Calculations on a Ge-on-As substitution in ordered ScAs<sub>0.25</sub>Sb<sub>0.75</sub> (Cmmm) (1 in 4) with HSE (remark: doubtful: it includes the strain energy of another functional's geometry) yield a substitution energy of 1.70 eV.
Calculations on Li substituting for Ga (site 2 of 3) in Ga7Te10 (R32) (1 in 14) with SevenNet-0 (machine-learned potential) yield a substitution energy of -0.57 eV.
With HSE, we obtain for a Li-on-Pd substitution (next to 8 Pd and 4 Ta) in TaPd<sub>7</sub> (C2/m) (1 in 28) (remark: doubtful) a substitution energy of 0.30 eV.
Calculations on a Rh-on-Co substitution in VCo<sub>3</sub> (Pm-3m) (1 in 24) with GAM yield a substitution energy of -0.35 eV.
With r2SCAN+rVV10, we obtain for a Cu-on-W substitution in scheelite strontium tungsten oxide (1 in 8) (remark: doubtful: it includes the strain energy of another functional's geometry) a substitution energy of 13.08 eV.
Calculations on Ge substituting for Si (5-fold site) in Mg5Si3 (Fmmm) (1 in 12) with PET-MAD-S 1.6 (machine-learned potential) yield a substitution energy of -0.25 eV.
Calculations on Bi substituting for Pb in K2PbO3 (Cmc21) (1 in 6) with HSE yield a substitution energy of 0.09 eV.
With r2SCAN+rVV10, we obtain for an As-on-Mg substitution in chalcopyrite magnesium germanium diphosphide (1 in 8) (remark: doubtful: it includes the strain energy of another functional's geometry) a substitution energy of 3.29 eV.
Calculations on a Nb-on-Ti substitution in TiCo<sub>2</sub>NiSi<sub>5</sub> (P3m1) (1 in 4) with GGA-PBEsol yield a substitution energy of 0.51 eV.
Calculations on a Si-on-Ga substitution (site 3 of 3) in Ga<sub>3</sub>AlNP<sub>3</sub> (Pmm2) (1 in 12) with MACE-MPA-0 (machine-learned potential) yield a substitution energy of 0.43 eV.
With PET-OMat-S (machine-learned potential), we obtain for a Ni-on-Rh substitution in Mg<sub>4</sub>IrRhSn<sub>2</sub> (P-6m2) (1 in 4) a substitution energy of 0.82 eV.
Calculations on a Ba-on-K substitution in KInH (R-3m) (1 in 8) with r²SCAN (remark: doubtful) yield a substitution energy of -0.27 eV.
Calculations on Pt substituting for Au in A15 Ta3Au (Pm-3n) (1 in 8) with GGA-PBEsol yield a substitution energy of -1.42 eV.
With r2SCAN+rVV10, we obtain for a Li-on-Sn substitution in Sn<sub>2</sub>TiO<sub>4</sub> (P4<sub>2</sub>/mbc) (1 in 8) a substitution energy of -0.86 eV.
Calculations on a Ta-on-Zr substitution (14-fold site) in kappa-phase Zr<sub>9</sub>Mo<sub>4</sub>O<sub>3</sub> (1 in 18) with GGA-PBEsol yield a substitution energy of 0.71 eV.
Calculations on a P-on-Cu substitution in cuprite (red copper oxide) (1 in 32) with r²SCAN yield a substitution energy of 1.68 eV.
Calculations on a Ni-on-Rh substitution in Rh<sub>2</sub>PdSb (I4/mmm) (1 in 16) with PET-OMat-S (machine-learned potential) yield a substitution energy of 0.17 eV.
Calculations on P substituting for Te (next to 2 Cu and 2 Zr) in Cu2ZrTe3 (C2/m) (1 in 12) with r²SCAN yield a substitution energy of 0.67 eV.
With r²SCAN, we obtain for a Ta-on-Sc substitution in ScRuGa<sub>5</sub> (P4/mmm) (1 in 4) a substitution energy of 1.96 eV.
With r2SCAN+SOC, we obtain for a Sb-on-Bi substitution in Mg<sub>2</sub>InBi (P4/mmm) (1 in 8) (remark: doubtful: it includes the strain energy of another functional's geometry) a substitution energy of -0.25 eV.
With r²SCAN, we obtain for Al substituting for Hg in HgWO4 (C2/c) (1 in 4) (remark: doubtful) a substitution energy of -3.99 eV.
Calculations on an In-on-Zn substitution in Ba<sub>2</sub>ZnNAs (P2<sub>1</sub>/m) (1 in 8) with AM05 (remark: doubtful: it includes the strain energy of another functional's geometry) yield a substitution energy of 0.68 eV.
With r²SCAN, we obtain for a Bi-on-Te substitution (site 1 of 3) in Mo<sub>2</sub>V<sub>2</sub>S<sub>5</sub>Te<sub>3</sub> (P3m1) (1 in 9) (remark: doubtful: it includes the strain energy of another functional's geometry) a substitution energy of 1.07 eV.
Calculations on N substituting for O in LaSnO (P4/nmm) (1 in 8) with r²SCAN yield a substitution energy of 4.10 eV.